Calculated properties

Within r²SCAN+rVV10, ZrO2 (polar orthorhombic Pca2₁) doped with La on 6.25% of the cation sublattice and charge-balanced by vacancies on 1.56% of O sites ((001) film at +3% biaxial strain, one quasi-random Zr30La2O63 cell, lowest unconstrained path found for polarization reversal in 32 formula units) (remark: not checked against measurements) is found to have a switching barrier of 44.2 meV per formula unit.

An In atom (bonded to 6 O; 3.82 Å from the defect) at an O vacancy (charge +2; the missing O was bonded to 2 In, 1 Ga and 1 Zn; nearest metals Zn at 2.2 Å, Ga at 2.3 Å, In at 2.5 Å, In at 2.5 Å and Ga at 3.2 Å) in amorphous In-Ga-Zn oxide (In:Ga:Zn = 4:1:1) was studied in DFT-r2SCAN (remark: such values missed their lab check, which had only other elements; a learned potential made the glass; includes a lasting rearrangement of the glass), where its quadrupole coupling C_Q of ¹¹⁵In equals 151 MHz and its field-gradient asymmetry η equals 0.66.

the reaction Rh(EtCp)(cod)* → Rh(cyclo[CH2CH2CHCHCH2CHCHCH])(EtCp)* + H* on Rh(111) precovered with 5.7 CO per nm² (1.57 nm² cell, cod: 1,5-cyclooctadiene) was studied in r²SCAN+rVV10//rev-vdW-DF2 (remark: the same calculation in rev-vdW-DF2 missed its lab check on clean surfaces' barriers; the barrier may be too high, as the path starts above the reactants' lowest state; any barrier to entering the layer is left out; the slab's lower magnetic state isn't used), where its energy of the transition state relative to the gas-phase reactant equals -2.13 eV.

Within DFT-PBEsol, the polar Pca2₁ phase of ZrO2 with 12.5 cat.% Ti ((111) film at -2% biaxial strain, one quasi-random Zr28Ti4O64 cell, uniform polarization reversal with oxygen crossing the cation planes, through Pbcm) (remark: the same calculation in r2SCAN+rVV10 missed its lab check; real films switch at far lower fields) is found to have an intrinsic coercive field from the path's steepest slope (forward) of 11.5 MV/cm and an intrinsic coercive field from the path's steepest slope (backward) of 11.1 MV/cm.

Within DLPNO-CCSD(T)/CBS//B3LYP-D4 plus ωB97M-V/SMD solvation, Si-H bond oxidation by HO2⁻ in water (Si cluster model SiH(SiH3)2-H) (4 further explicit waters, etchant at 1 mol/L, multistep oxidation) (remark: this method missed its lab check; the change with temperature is unreliable) is found to have a log10 of the Eyring rate per bond in s⁻¹ (80 °C, 1 mol/L of etchant) of 1.0.

Os on Al's site in wurtzite AlN [P63mc] (charge 0, spin 1/2, about Cs symmetry, nucleus: Al with 4 N at 1.88 to 1.91 Å, 3.25 Å from the atom with the most spin) was studied in DFT-HSE06 (remark: the isotropic part lacks core polarization), where its isotropic ²⁷Al hyperfine coupling a equals 11.2 MHz and its axial ²⁷Al hyperfine coupling b (A∥ = a + 2b) equals 0.72 MHz.

Within PBEsol on HSE06 geometries, an Au_{Si} center in 4H-SiC (4H polytype, charge +1, spin 1, on the hexagonal site of Si, about Cs symmetry, nucleus: Si with 4 C at 1.86 to 1.89 Å, 3.78 Å from the atom with the most spin, mean of 2 alike) (remark: the ground state is unsure; the isotropic part lacks core polarization) is found to have an isotropic ²⁹Si hyperfine coupling a of 6.05 MHz and an axial ²⁹Si hyperfine coupling b (A∥ = a + 2b) of -0.21 MHz.

Zn solute at the Σ5(210)[001] STGB in bcc W (one solute atom per 0.90 nm²) was studied in RPBE (remark: the same calculation in r2SCAN missed its lab check), where its segregation energy from a substitutional site in bulk W (negative if bound) (most stable site) equals -1.08 eV.

Within DFT-PBEsol, t-ZrO2:Be (P42/nmc) with 3.12% Be on the cation sublattice and 1.56% charge-compensating V_O on the O sublattice (clamped to the polar phase's (001) plane at -2% biaxial strain, in its own lowest orientation, one quasi-random Zr31BeO63 cell) (remark: the same calculation in r2SCAN+rVV10 missed its lab check) is found to have an energy relative to the polar Pca21 film of -24.2 meV per formula unit.

Within RPBE-D3//r²SCAN+rVV10, SiH3(NMe2) adsorbed on β-Si3N4(10-10) with 4.5 NH2 and 4.5 NH per nm² (coverage 0.76 per nm², intact) (remark: not checked against measurements) is found to have an adsorption energy (negative if bound) of -0.55 eV.

The reaction AsH2C(CH3)3(g) → AsHC(CH3)3* + H* (dissociative adsorption; AsHC(CH3)3 goes to the Ga atom and H to the As atom) at the two atoms of one dimer (bare Ga and bare As) on bare GaAs(001)c(4×4)α slab (the dimer is the middle one of its block, 1.28 nm² cell) was studied in rev-vdW-DF2//r²SCAN+rVV10 (remark: not checked against measurements), where its adsorption energy before reaction (negative if bound) equals -0.91 eV and its reaction energy (from the separated reactants to the product) equals -0.69 eV.

Cu substituting for W at the coincidence interface of tetragonal WSi2(110) with N-terminated TiN(111) (substituting on the most open W site, one solute atom per 0.71 nm², matched at 4:9 surface cells, rotated by 0.2°, TiN strained by 1.2% and 0.4%) was studied in DFT-r2SCAN (remark: not checked against measurements; an idealized interface, with no sites tried inside the TiN), where its segregation energy from a substitutional site in bulk WSi2 (negative if bound) equals 0.03 eV.